DFT results

Li4C2P3N (space group Amm2) / DFT (PBEsol) / energy of mixing from Li2CN2 and Li2CP2 in the I4/mmm structure: 24.40 meV/atom